First-principles data

Compound & Space group & Case & Method & Density of states within about 0.2 eV of the Fermi energy [states/eV per atom] & Average Fermi velocity [10⁵ m/s] & Spin polarization ratio near the Fermi energy [%] & Maximum spin magnetic moment on a single atom [μ_B] & Strain energy [meV atom⁻¹] & Mean in-plane stress (negative in compression) [GPa] \\
\hline
IrCo$_{3}$ & Cmmm & (001) biaxial strain, ε = -1.5% & PBEsol & 1.387 & 3.141 & -20.32 & 1.688 & 7.529 & -7.327 \\